DFT results

The band of the O-H stretch of weakly hydrogen-bonded OH bonded to Hf and Si (one mode per cell) at the reacting site after the step O-HfCl3* + iPrOH → O-HfCl2(OiPr)* + HCl (earlier: HfCl4 binds at O-H and loses Cl as HCl) on SiO2(101) (α-cristobalite, 4.9 single silanols/nm²) (cell covering 1.6 square nanometres) was studied in rev-vdW-DF2 (remark: not checked against measurements; the product may have lower forms), where its integrated IR absorption intensity per cell, polarised along the surface normal equals 1.4 km/mol.
Within rev-vdW-DF2, the band of the Zr-O stretch of OH bonded to Hf and Zr (mixed with the bend of OH bonded to Hf and Zr; one mode per cell) at the reacting site after the step O-H* + ZrCl4 → O-ZrCl3* + HCl on hydroxylated (-111)-oriented monoclinic HfO2 surface with 2.3 × 10¹⁴ terminal and 2.3 × 10¹⁴ bridging OH per cm² (cell covering 1.3 square nanometres) (remark: not checked against measurements; the product may have lower forms; less sure, as it couples to atoms that were held) is found to have an integrated IR absorption intensity per cell, polarised along the surface normal of 0.1 km/mol.
Within r²SCAN+rVV10, the band of the bend of NH bonded to two Si (the higher in wavenumber of 2 such; one mode per cell) at the reacting site before the step N-H* + N-Hf(NH2)3* → (N)2Hf(NH2)2* + NH3 (earlier: HfCl4 binds at N-H and loses Cl as HCl, then NH3 replaces the grafted group's Cl with NH2, releasing HCl (three times)) on β-Si3N4(0001) surface terminated with 6.0 NH2 and 6.0 NH per nm² (cell covering 1.5 square nanometres) (remark: not checked against measurements) is found to have an integrated IR absorption intensity per cell, polarised along the surface normal of 0.0 km/mol.
Within r²SCAN+rVV10, the band of the antisymmetric Si-C stretch of C bonded to four Si (mixed with the Si-Cl stretch of Cl bonded to Si; the lower in wavenumber of 2 such; one mode per cell) at the reacting site after the step SiH2Cl2(g) → SiH2Cl* + Cl* (at the two atoms of one dimer (bare Si and bare C)) on otherwise H-covered Si(001)-2×1 (2.4 nm² cell) (remark: not checked against measurements; the product may have lower forms) is found to have an integrated IR absorption intensity per cell, polarised along the surface normal of 37 km/mol.
Within PBEsol, the band of the wag of CH2 bonded to two C (mixed with the bend of CH bonded to two C and Ru; C-C stretch of CH bonded to two C and Ru; one mode per cell) at the reacting site after the step O-H* + Ru(EtCp)2 → O-Ru(EtCp)* + EtCpH on hydroxylated α-Al2O3(0001) surface with 15.3 bridging OH groups per nm² (cell covering 1.4 square nanometres) (remark: not checked against measurements; the product may have lower forms) is found to have an integrated IR absorption intensity per cell, polarised along the surface normal of 4.3 km/mol.
The band of the rock of CH3 bonded to Al (the higher in wavenumber of 2 such; 2 modes per cell) at the reacting site before the step O-H* + O-AlMe2* → (O)2AlMe* + CH4 (earlier: AlMe3 monomer binds at O-H and loses Me as CH4) on a-InGaZnO4 (6.9 OH/nm²) (cell covering 1.2 square nanometres) was studied in r²SCAN+rVV10 (remark: not checked against measurements; one small patch, and a learned potential made the glass; noisy force constants), where its integrated IR absorption intensity per cell, polarised along the surface normal equals 27 km/mol.